Calculated properties

According to r2SCAN, Ba2Pb2As2O [I4/mmm, tetragonal] (remark: doubtful) has a lowest optical phonon at the zone centre (negative if imaginary) of -111.4 cm⁻¹.